Simulation summary

Sr3AuPO2 (Cmme) by r2SCAN -> net magnetic moment μ 0.0 μB per atom
CuPdO$_2$ (I4$_1$/amd) by r2SCAN+U -> ΔE$_f$ -0.7 eV atom⁻¹
Cs$_3$(TeO$_3$)I (P3) by r2SCAN -> average volume per atom 38 Å3/atom
Rb$_2$BiCu$_3$F$_{11}$ (Cm) by r2SCAN+U -> max. atomic moment 0.80 Bohr magnetons, magnetization 0.00 T, min(E$_{non}$-FM) − E$_{FM}$ -20.5 meV per magnetic atom